{"compound": "amorphous multicomponent oxide with In, Ga and Zn cations in a mole ratio of 3:1:1", "system": "Zn atom (bonded to 4 O at 1.89 to 2.05 Å), undefected host, quenched structure no. 5", "method": "r2SCAN meta-GGA", "remark": "such values missed their lab check; a learned potential made the glass", "C_Q (e²qQ/h) of ⁶⁷Zn [MHz]": 22.5, "η_Q": 0.58}
{"compound": "amorphous In-Ga-Zn oxide (In:Ga:Zn = 3:2:1)", "system": "Zn atom (bonded to 4 O at 1.89 to 1.95 Å), defect-free, quenched sample 8", "method": "r2SCAN meta-GGA", "remark": "such values missed their lab check; a learned potential made the glass", "C_Q (e²qQ/h) of ⁶⁷Zn [MHz]": 16.4, "η_Q": 0.82}
{"compound": "amorphous gallium-zinc oxide (1:2 Ga:Zn)", "system": "Zn atom (bonded to 4 O; 2.81 Å from the defect) at interstitial H (charge +1; as a hydroxyl; nearest metals Zn at 2.5 Å, Zn at 2.5 Å, Zn at 2.5 Å, Zn at 2.8 Å and Zn at 2.8 Å)", "method": "r2SCAN meta-GGA", "remark": "such values missed their lab check; a learned potential made the glass", "C_Q (e²qQ/h) of ⁶⁷Zn [MHz]": -20.9, "η_Q": 0.75}
{"compound": "amorphous gallium-zinc oxide (1:5 Ga:Zn)", "system": "Zn atom (bonded to 4 O; 2.33 Å from the defect) at an O vacancy holding two H (charge +2; as one H on metal and a hydroxyl; the missing O was bonded to 4 Zn; nearest metals Zn at 1.9 Å, Zn at 1.9 Å, Zn at 2.3 Å, Zn at 2.9 Å and Zn at 3.1 Å)", "method": "HSE06 on r2SCAN geometries", "remark": "such values missed their lab check; a learned potential made the glass", "C_Q (e²qQ/h) of ⁶⁷Zn [MHz]": 25.1}